* initially clean monoclinic ZrO2(-111) with 0.8 × 10¹⁴ O atoms per cm² replaced, each by 2 Cl atoms, 1.33 nm² slab cell: r2SCAN+rVV10 (remark: from a provisional projection) mean ICOHP per Cl-Zr bond, added Cl with 2 Zr neighbors -2.60 eV, ICOBI_avg (Cl–Zr) for added Cl with 2 Cl–Zr bonds 0.41